Q: What does DFT-PBE give for α-CdSO4 (space group Pmn21)?
A: The longest center-to-vertex distance in the O coordination polyhedron is 1.508 Å.

Task: estimate the rev-vdW-DF2 result for monoclinic Sn₂OF₂ (space group C2/m, No. 12) (-0.5% equibiaxial strain in (001)).
Answer: longest center-to-vertex distance in the O coordination polyhedron 2.126 Å and lattice strain Δd/d_0 of the (001) planes 0.388 %

Q: What does DFT-PBEsol give for orthorhombic GeSi₃O₈ (space group Pmmm, No. 47) (+1.6% equibiaxial strain in (001))?
A: The longest center-to-vertex distance in the O coordination polyhedron is 1.886 Å and the lattice strain Δd/d_0 of the (001) planes is -0.457 %.

Task: estimate the DFT-PBE result for orthorhombic SnSi₃O₈ (space group Cmmm, No. 65) (+2% equibiaxial strain in (001)).
Answer: longest center-to-vertex distance in the O coordination polyhedron 2.219 Å and lattice strain Δd/d_0 of the (001) planes -1.048 %

Q: What does DFT-PBEsol give for monoclinic Pb₂O₃ (space group P2₁/c, No. 14) (uniaxial [100] strain of +2.4%)?
A: The longest center-to-vertex distance in the O coordination polyhedron is 2.478 Å and the mean lateral strain ε_lat is -0.616 %.

Task: estimate the DFT-PBEsol result for GeSiSb2O (space group Cc) (+2% uniaxial strain along [001]).
Answer: longest center-to-vertex distance in the O coordination polyhedron 1.864 Å and mean lateral strain ε_lat 0.042 %

Task: estimate the DFT (r2SCAN) result for orthorhombic Ti₂ZrPb₃O₉ (space group Cmmm, No. 65) (2 GPa).
Answer: longest center-to-vertex distance in the O coordination polyhedron 2.092 Å and volumetric change -1.145 %

Q: What does DFT-PBE give for MnVO4 (space group P21/c) (+2.4% biaxial strain in the (010) plane)?
A: The longest center-to-vertex distance in the O coordination polyhedron is 1.987 Å and the lattice strain Δd/d_0 of the (010) planes is -3.064 %.

Q: What does rVV10 give for orthorhombic SnO (space group Pmn2₁, No. 31) (+1.2% equibiaxial strain in (010))?
A: The longest center-to-vertex distance in the O coordination polyhedron is 2.193 Å and the lattice strain Δd/d_0 of the (010) planes is -0.628 %.

Task: estimate the DFT-PBEsol result for orthorhombic NdOBr (space group Cmme, No. 67) (uniaxial [100] strain of +0.75%).
Answer: longest center-to-vertex distance in the O coordination polyhedron 2.315 Å and mean lateral strain ε_lat -0.511 %

Q: What does DFT (r2SCAN) give for orthorhombic AlGaZnO₄ (space group Imma, No. 74) (+4.5% equibiaxial strain in (100))?
A: The longest center-to-vertex distance in the O coordination polyhedron is 2.062 Å and the lattice strain Δd/d_0 of the (100) planes is -2.586 %.

Q: What does DFT-PBE give for orthorhombic Hf₂Ba₂O₅S (space group Pmmm, No. 47) (12 GPa)?
A: The longest center-to-vertex distance in the O coordination polyhedron is 2.305 Å and the volumetric change is -7.573 %.